First-principles data

Task: estimate the r²SCAN ΔSCF on r²SCAN+rVV10 geometries result for an O atom (in Cl4HOSi2; bonded to H and Si; donating an H bond to O) of the adsorbed product of the step O-Si(SiCl3)Cl2* + H2O → O-Si(SiCl3)Cl(OH)* + HCl (earlier: Si2Cl6 binds at O-H and loses Cl as HCl; SiCl3 = trichlorosilyl) on amorphous InGaZnO4 with 6.9 OH per nm² (coverage 0.86 per nm²) (remark: not checked against measurements; one small patch, and a learned potential made the glass; the surface is metastable, as it has a lower form; the product may have lower forms).
Answer: core-level O 1s binding-energy shift (relative to O bonded to 2 H in gaseous H2O) -3.11 eV, initial-state part of the O 1s shift (relative to O bonded to 2 H in gaseous H2O) -0.40 eV and final-state (screening) part of the O 1s shift (relative to O bonded to 2 H in gaseous H2O) -2.71 eV